DFT results

## Li2CaSiS4 (I-42m)
r2SCAN results
CBM effective mass: 0.49 mₑ

## BiMgO$_{5}$P (P2$_{1}$/c, monoclinic)
r2SCAN results
CBM effective mass: 1.40 mₑ

## CdNa$_{2}$O$_{6}$Pd$_{2}$ (C2/m, monoclinic)
r2SCAN results
CBM effective mass: 2.20 mₑ

## O$_{2}$SScY (P2$_{1}$/m, monoclinic)
r2SCAN results
CBM effective mass: 0.89 mₑ

## KLiMgS2 (C2/m)
r2SCAN results
CBM effective mass: 0.40 mₑ

## Cl$_{6}$Li$_{3}$Mo (P$\bar{3}$1c, trigonal)
r2SCAN+U results
CBM effective mass: 5.70 mₑ

## NaIn2VF6 (R-3m)
r2SCAN+U results
CBM effective mass: 16.00 mₑ

## Cs3Na2I5 (Immm)
r2SCAN+rVV10 results
CBM effective mass: 0.34 mₑ

## F$_{8}$Hg$_{2}$Zn (P$\bar{1}$, triclinic)
r2SCAN+rVV10 results
CBM effective mass: 2.40 mₑ

## silver aluminium diselenide (AgAlSe$_{2}$) (P3m1, trigonal)
r2SCAN results
CBM effective mass: 0.17 mₑ

## ordered Ba$_{0.75}$Sr$_{0.25}$S (Cmmm, orthorhombic)
r2SCAN+rVV10 results
CBM effective mass: 0.47 mₑ

## BaC$_{8}$N$_{8}$Pt$_{2}$Rb$_{2}$ (P4/mmm, tetragonal)
r2SCAN results
CBM effective mass: 0.51 mₑ

## P$_{2}$S$_{3}$Se$_{3}$Sn (R3, rhombohedral)
r2SCAN+rVV10 results
CBM effective mass: 0.35 mₑ

## NaSn2Cl5 (Pnnm)
r2SCAN+rVV10 results
CBM effective mass: 1.30 mₑ

## AuO$_{3}$Y (Pbcm, orthorhombic)
r2SCAN results
CBM effective mass: 2.30 mₑ

## F$_{6}$H$_{8}$N$_{2}$Re (P$\bar{3}$m1, trigonal)
r2SCAN+rVV10 results
CBM effective mass: 32.00 mₑ

## CH4N6 (P21/c)
r2SCAN+rVV10 results
CBM effective mass: 9.60 mₑ

## AgBSe$_{2}$ (P$\bar{1}$, triclinic)
r2SCAN+rVV10 results
CBM effective mass: 0.58 mₑ

## C$_{30}$H$_{28}$CuN$_{8}$O$_{6}$S$_{2}$ (P$\bar{1}$, triclinic)
r2SCAN+rVV10 results
CBM effective mass: 35.00 mₑ

## C$_{6}$H$_{6}$N$_{4}$O$_{4}$ (P$\bar{1}$, triclinic)
r2SCAN+rVV10 results
CBM effective mass: 5.50 mₑ

## C$_{8}$H$_{7}$N$_{3}$O$_{3}$S (P$\bar{1}$, triclinic)
r2SCAN+rVV10 results
CBM effective mass: 6.30 mₑ

## AuBrFr$_{2}$ (R$\bar{3}$m, rhombohedral)
r2SCAN+rVV10 results
CBM effective mass: 0.38 mₑ

## CuK$_{4}$Np$_{3}$O$_{12}$ (I4/mmm, tetragonal)
r2SCAN results
CBM effective mass: 4.50 mₑ

## CdK$_{4}$O$_{8}$Pd$_{3}$ (C2/m, monoclinic)
r2SCAN results
CBM effective mass: 1.80 mₑ